DFT results

According to vdW-DF-cx, neutral antisite Al on the W sublattice (Al(W)) in tetragonal Ti2WAl intermetallic [P4/mmm] (32 atoms/cell) has an electronic density of states near the Fermi level (within about 0.4 eV) of 0.661 states/eV per atom.
At the r²SCAN level, rhombohedral MnNi3Te3Se [R3m] shows an electronic density of states near the Fermi level (within about 0.4 eV) of 0.624 states/eV per atom.
At the HSE level, Al at the Ge position (Al(Ge)) in rhombohedral PtNi3GeSi3 [R3] (substituted fraction x = 1/4) (remark: doubtful: the average over energy may be far from the value at the Fermi level itself, and can even change the other way) shows an electronic density of states near the Fermi level (within about 0.4 eV) of 0.257 states/eV per atom.
At the DFT-LDA level, W at the Cu position (W(Cu)) in cubic TiCu2Al intermetallic [Fm-3m] (substituted fraction x = 1/16) shows an electronic density of states near the Fermi level (within about 0.4 eV) of 0.461 states/eV per atom.
According to GGA-PBEsol, rhombohedral Ca4PdAu2Ag intermetallic [R-3m] has an electronic density of states near the Fermi level (within about 0.4 eV) of 0.536 states/eV per atom.
At the GGA-PBEsol level, monoclinic hafnium titanium germanide Hf2TiGe2 [C2/m] shows an electronic density of states near the Fermi level (within about 0.4 eV) of 0.676 states/eV per atom.
At the GGA-PBEsol level, Ga at the Ti position (Ga(Ti)) in trigonal titanium silicide TiSi2 [P3212] (substituted fraction x = 1/9) shows an electronic density of states near the Fermi level (within about 0.4 eV) of 0.397 states/eV per atom.
According to WC, tetragonal palladium aluminum germanide Pd7AlGe2 [I4/mmm] has an electronic density of states near the Fermi level (within about 0.4 eV) of 0.305 states/eV per atom.
At the TM level, Hf substituting for Zr (7-fold site) in Zr5Sn4 [P63/mcm] (1 in 20) shows an electronic density of states near the Fermi level (within about 0.4 eV) of 0.593 states/eV per atom.
At the rVV10 level, VCl3 [P-31m] shows an electronic density of states near the Fermi level (within about 0.4 eV) of 0.755 states/eV per atom, a near-E_F spin polarization of 100 % and a largest single-site spin moment (m_max) of 1.791 Bohr magnetons.
According to r2SCAN+D3(BJ)-ATM, tetragonal zirconium ruthenium silicide ZrRu2Si2 [I4/mmm] has an electronic density of states near the Fermi level (within about 0.4 eV) of 0.395 states/eV per atom.
At the GGA-PBEsol level, Bi at the Sb position (Bi(Sb)) (4-fold site) in tetragonal La2Ni4GeSb3 [P-4m2] (substituted fraction x = 1/12) shows an electronic density of states near the Fermi level (within about 0.4 eV) of 0.537 states/eV per atom.
According to TM, monoclinic Mo2Ru2CN [Pm] has an electronic density of states near the Fermi level (within about 0.4 eV) of 0.610 states/eV per atom.
At the GGA-PBEsol level, a neutral C vacancy in Ti2VCN2 [I4mm] (30-atom cell) shows an electronic density of states near the Fermi level (within about 0.4 eV) of 0.512 states/eV per atom.
According to GGA-PBEsol, triclinic Ru3Pt3Ag4Cu4 intermetallic [P-1] has an electronic density of states near the Fermi level (within about 0.4 eV) of 0.754 states/eV per atom and a Pt3Ag2Cu2–Ru3Ag2Cu2 mixing energy (C2/m endmembers as reference) of 7.144 meV atom⁻¹.
At the vdW-DF2 level, orthorhombic W8Ru6CoNi intermetallic [Cmmm] shows an electronic density of states near the Fermi level (within about 0.4 eV) of 0.830 states/eV per atom.